Calculations on the gas-phase ion-pair formation e⁻ + GeH2(NH2) → GeH2⁺ (as loosely held pieces) + NH2⁻ + e⁻ with CCSD(T)//ωB97X-D3(BJ) (remark: not checked against measurements) yield a thermodynamic threshold (T = 0 K) of 10.69 eV.
With r2SCAN-D4//ωB97X-D3(BJ), we obtain for the gas-phase ion-pair formation e⁻ + BH2(NMe2) → BH2⁺ + NMe2⁻ + e⁻ (remark: not checked against measurements) a thermodynamic threshold (T = 0 K) of 13.47 eV.
With CCSD(T)//ωB97X-D3(BJ), we obtain for gas-phase dissociative attachment (e + SeCl(SH) → SH + SeCl⁻) (remark: not checked against measurements) a thermodynamic threshold (T = 0 K) of -0.09 eV.
With r2SCAN-D4//ωB97X-D3(BJ), we obtain for the dissociation of an isolated OsOCl4 molecule into OsOCl3 and Cl⁻ upon capture of a free electron (remark: not checked against measurements) a thermodynamic threshold (T = 0 K) of -1.08 eV.
With B2GP-PLYP-D3(BJ)//ωB97X-D3(BJ), we obtain for the gas-phase dissociative ionization e⁻ + WH2Cl4 → WHCl4 + H⁺ + 2 e⁻ (remark: not checked against measurements) a thermodynamic threshold (T = 0 K) of 15.55 eV.
Calculations on the gas-phase ion-pair formation e⁻ + GeMe(OMe) → GeMe⁺ + OCH3⁻ + e⁻ with r2SCAN-D4//ωB97X-D3(BJ) (remark: not checked against measurements) yield a thermodynamic threshold (T = 0 K) of 9.44 eV.
Calculations on the gas-phase EI fragmentation pathway Pd(PF3)3 + e⁻ → [Pd(PF3)2]⁺ + PF3 + 2e⁻ with PBE0-D3(BJ)//ωB97X-D3(BJ) (remark: not checked against measurements) yield a thermodynamic threshold (T = 0 K) of 9.42 eV.
With CCSD(T)//ωB97X-D3(BJ), we obtain for the gas-phase dissociative ionization e⁻ + WCl3Br → WCl3⁺ + Br + 2 e⁻ (remark: not checked against measurements; a ground state's spin is unsure) a thermodynamic threshold (T = 0 K) of 11.38 eV.
Calculations on the gas-phase ion-pair formation e⁻ + Ti(vinyl)(OMe)3 → Ti(OMe)3⁺ + C2H3⁻ + e⁻ with ωB97M-V//ωB97X-D3(BJ) (remark: not checked against measurements) yield a thermodynamic threshold (T = 0 K) of 8.73 eV.
With B2GP-PLYP-D3(BJ)//ωB97X-D3(BJ), we obtain for electron-attachment-induced dissociation of gaseous AlH3(thf) into H and a loose complex of fragments with overall formula AlH2(thf)⁻ (thf: tetrahydrofuran) (remark: not checked against measurements) a thermodynamic threshold (T = 0 K) of 3.39 eV.
Calculations on the reaction HfF2Cl2(g) + e⁻ → HfF2Cl⁺(g) + Cl(g) + 2e⁻ with ωB97M-V//ωB97X-D3(BJ) (remark: not checked against measurements) yield a thermodynamic threshold (T = 0 K) of 13.22 eV.
Calculations on the reaction AlH(NH2)(g) + e⁻ → Al(NH2)⁺(g) + H(g) + 2e⁻ with PBE0-D3(BJ)//ωB97X-D3(BJ) (remark: not checked against measurements) yield a thermodynamic threshold (T = 0 K) of 10.14 eV.